First-principles data

Tl₃KCl₄ (P4/mmm, No. 123) was studied in r²SCAN+rVV10, where its ρ equals 6.10 g/cm3, its E_compound − E_competing phases equals 9 meV atom⁻¹ and its cohesive energy of the solid equals 3.13 eV per atom.
K2FeZrSe4 (P2/m) was studied in r2SCAN, where its highest magnetic moment on any atom equals 3.51 μB, its spontaneous magnetization equals 0.00 T and its energy gain of the FM state over the most stable alternative spin configuration equals -17 meV per magnetic atom.
Within r²SCAN+rVV10, Re3SbTe3 (P-1) is found to have a formation energy per atom of -0.04 eV per atom.
Within PBE, SnRb₂O₂ (P2₁2₁2₁, No. 19) is found to have a ρ of 4.13 g/cm3, an E_compound − E_competing phases of -22 meV atom⁻¹ and a cohesive energy of the solid of 3.55 eV per atom.
LiZn4N3 (Imm2) was studied in HSE06, where its calculated minimum direct band gap equals 0.60 eV.
Within HSE06, BeLiBO₃ (Cc, No. 9) is found to have a calculated minimum direct band gap of 8.58 eV.
Within r2SCAN, MnCoCdSe₄ (Imma, No. 74) is found to have a net magnetic moment μ of 0.57 μB per atom.
Within r²SCAN+rVV10, VBrCl (Pc, No. 7) is found to have a net magnetic moment μ of 0.00 μB per atom.
manganese orthogermanate (Pnma, No. 62) was studied in r²SCAN+U, where its V/N equals 12.2 Å3/atom.
samarium oxychloride (R3̄m, No. 166) was studied in r²SCAN+rVV10, where its bulk modulus B0 equals 41 GPa.
Within r2SCAN, BiAuCs₆F₂ (Fm3̄m, No. 225) is found to have a ρ of 5.02 g/cm3, an E_compound − E_competing phases of 11 meV atom⁻¹ and a cohesive energy of the solid of 2.57 eV per atom.
ScKO₂ (R3̄m, No. 166) was studied in r2SCAN, where its net magnetic moment μ equals 0.00 μB per atom.
V₂YLaO₈ (I4̄m2, No. 119) was studied in r2SCAN, where its ρ equals 4.44 g/cm3, its E_compound − E_competing phases equals 18 meV atom⁻¹ and its cohesive energy of the solid equals 6.62 eV per atom.
Within r2SCAN, PuAcO₄ (R3̄m, No. 166) is found to have a shear modulus of elasticity of 59 GPa and a Young modulus of 158 GPa.
Within r²SCAN+rVV10, HgTl₂O₂ (P2₁/c, No. 14) is found to have a V/N of 20.8 Å3/atom.
Na2MgMn4Cl13 (C2/m) was studied in r²SCAN+U, where its net magnetic moment μ equals 0.95 μB per atom.